When ordered Mg-for-In substitution (1 per 8 In sites) in indium phosphide (InP) (space group F-43m) (neutral In7MgP8 cell of symmetry F-43m, in shear on (111) along [11-2], other stresses relaxed) is calculated with r2SCAN meta-GGA, the interatomic distance of the most elongated In-P neighbor pair at 36.8% applied shear strain is 2.660 Å, the interatomic distance of the most elongated In-P neighbor pair at 38.5% applied shear strain is 2.674 Å, the interatomic distance of the most elongated In-P neighbor pair at 40.2% applied shear strain is 2.695 Å and the interatomic distance of the most elongated In-P neighbor pair at 42% applied shear strain is 2.725 Å. We ran RPBE//rev-vdW-DF2 on the reaction MoI4* + SiCl3* → MoI3* + SiCl3I* on the Si-terminated Mo5Si3(110) surface (remark: only an estimate, as no saddle converged) and found that its activation energy E_a (reference: reactants adsorbed separately) is 2.60 eV.